When the reaction O-H* + Ru(tmm)(CO)3 → O-Ru(CO)3(tmm·H)* (Ru(tmm)(CO)3 = tricarbonyl(trimethylenemethane)ruthenium) at a full inhibitor layer of 1,2,4-triazole (bound by triazole + OH* → C2H2N3* + H2O; 3.4 per nm²), less one molecule per cell, on amorphous SiO2 with 4.1 OH per nm² (1.45 nm² cell, gas at 10 Pa) is calculated with transition-state theory on rev-vdW-DF2//r2SCAN+rVV10 (remark: not checked against measurements; one patch of a glass that a learned potential made; the product can fall back, so it assumes a further step that takes 1 s; the slab has a lower form; with estimated vibrations), the log10 of the net turnover frequency in s⁻¹ at 150 °C, neglecting competing reactions is -13.3, the log10 of the net turnover frequency in s⁻¹ at 250 °C, neglecting competing reactions is -13.5 and the log10 of the net turnover frequency in s⁻¹ at 350 °C, neglecting competing reactions is -13.6.